First-principles data

* amorphous InGaZnO4 of low density (5.53 g/cm³), O atom (bonded to 1 Ga and 3 Zn; 2.91 Å from the defect) at an O vacancy holding one H (charge +1; as H on metal; the missing O was bonded to 1 In and 2 Zn; nearest metals Zn at 1.5 Å, Zn at 1.6 Å, In at 2.5 Å, Ga at 2.9 Å and Zn at 3.4 Å): r2SCAN meta-GGA (remark: not checked against measurements; a learned potential made the glass; without the cell's charged background, about 0.2 eV higher per unit of positive charge; with the core hole its sign may differ) initial-state oxygen 1s core-electron binding energy minus its mean value in the film without defects 0.29 eV, defect-induced initial-state shift in the O 1s binding energy of the same atom -0.20 eV